## SnAcMgBr (space group #166)
r2SCAN+D3(BJ) results
me*: 0.46 mₑ

## BiCaTe3 (space group #12)
DFT (LDA) results
remark: doubtful: the gap is so narrow that the bands may be inverted
me*: 0.40 mₑ